Calculated properties

- rhombohedral MgCN2 in R-3m, uniaxially strained by -2% along [0001]: r2SCAN+rVV10 conduction-band effective mass 0.96 m₀
- trigonal TiMo2Se3Te3 in P3m1: r2SCAN+rVV10 volumetric mass density 6.763 g/cm^3, nearest-neighbor distance averaged over all atoms 2.639 Å, lattice constant a 3.511 Å, c 19.77 Å, average nearest-neighbor distance at the 6-coordinate Mo site 2.613 Å
- orthorhombic Mo6Ti in Fmmm: DFT-r2SCAN DOS within ~0.2 eV of E_F 0.670 states/eV per atom
- monoclinic C3H5N5 in P2_1/c, under an applied pressure of 4 GPa: rVV10 (remark: without LO-TO splitting) maximum zone-center phonon frequency (no LO-TO splitting) 3135 cm^-1
- hexagonal Pt3C in P6_322: DFT-r2SCAN V/N 13.5 A^3/atom
- hexagonal InRhPu in P-62m: optB88-vdW (remark: not the ground state; doubtful: it includes the strain energy of another functional's geometry) formation energy from the elements -0.58 eV atom⁻¹
- orthorhombic Zn2PbO3 in Immm: DFT-PBEsol V/N 12.5 A^3/atom
- VRh8 in I4/mmm: PET-OMat-S (machine-learned potential) formation energy from the elements -0.18 eV atom⁻¹
- trigonal Ni3Pt3Co4 in P3m1: DFT-r2SCAN formation energy from the elements 0.02 eV atom⁻¹
- rhombohedral BiInKCs in R3m, under an applied pressure of 1.5 GPa: DFT-HSE06 ΔV/V -11.06 %
- tetragonal Al3Au5 in P4/mmm: r2SCAN-L (remark: doubtful: it includes the strain energy of another functional's geometry) formation energy from the elements -0.22 eV atom⁻¹
- orthorhombic GaScY2N4 in Cmmm: PET-OMAD-S (machine-learned potential) lowest zone-center optical phonon frequency (negative if imaginary) -102.5 cm^-1
- cinnabar-type CdTe, applied [11-20]–[0001] shear of +1.2%: PET-MAD-S 1.6+D3(BJ) (machine-learned potential) strain energy per atom 0.194 meV per atom, shear component of the stress tensor 0.194 GPa
- rhombohedral Pd3CoIr4Sr8 in R3m: rMGGAC DOS within ~0.4 eV of E_F 0.562 states/eV per atom, spin polarization near the Fermi level -11.44 %, highest spin moment of any atom 1.916 μB
- monoclinic Fe2V3 in C2/m: DFT-PBEsol v_t (polycrystal) 3.671 km s⁻¹, elastic Debye temperature θ_D 540.8 K
- monoclinic V2Mn2O7 in C2/c: DFT-HSE06 (remark: doubtful: it includes the strain energy of another functional's geometry) formation energy from the elements -2.34 eV atom⁻¹